DFT results

| Crystal | Space group | Case | Functional | Remark | Result |
|---|---|---|---|---|---|
| anti-Ruddlesden-Popper Sr4Sb2O | - | - | r2SCAN+rVV10 | - | crystallographic density Dx 4.78 g/cm^3; decomposition energy ΔEd (compound minus competing phases) -77 meV atom⁻¹; cohesive energy (E_coh) 4.15 eV per atom |
| tetragonal Ti5AlGeSi8 | I41/a | - | r²SCAN | - | shear modulus G 113 GPa; Young's modulus 264 GPa |
| monoclinic Fe13O20 | P21/c | - | r2SCAN+U | - | shear modulus G 89 GPa; Young's modulus 233 GPa |
| triclinic GdSnI8O23F | P1 | - | r2SCAN+rVV10 | the magnetic order is undecided | maximum atomic magnetic moment μ_max 6.83 μ_B; μ0M 0.15 T; min(E_non-FM) − EFM 0.0 meV per magnetic atom |
| orthorhombic LiTa2Se4 | Pmma | - | r²SCAN | - | volume 20.4 Å³/atom |
| BaPaTaO6 | P312 | - | r²SCAN | without LO-TO splitting | highest optical phonon frequency at Γ 725 cm^-1 |
| rhombohedral Ni6Cd2TlSn2 | R-3m | (0001) surface | RPBE | - | ΔE_H (RPBE) -0.67 eV |
| monoclinic Sm9Fe8Ge12O48 | C2 | - | r²SCAN | 4f moments left out; the magnetic order is undecided | maximum atomic magnetic moment μ_max 3.79 μ_B; μ0M 0.00 T; absolute value of the spin polarization at EF 0.00 %; min(E_non-FM) − EFM -3 meV per magnetic atom |
| trigonal Ni2Ga2Si | P3m1 | - | revTPSS | - | crystallographic density Dx 7.28 g/cm^3; total DOS at the Fermi energy 0.23 per eV per atom |
| Sm4Cd2PdPtO12 | R3 | - | HSE | 4f levels left out | calculated band gap Eg 2.87 eV |
| monoclinic BaSrCdMoO6 | P21 | - | r2SCAN+rVV10 | - | volume 13.9 Å³/atom |
| orthorhombic La2CuAlO6 | Pmna | - | r²SCAN | - | crystallographic density Dx 6.87 g/cm^3; decomposition energy ΔEd (compound minus competing phases) 19 meV atom⁻¹; cohesive energy (E_coh) 6.16 eV per atom |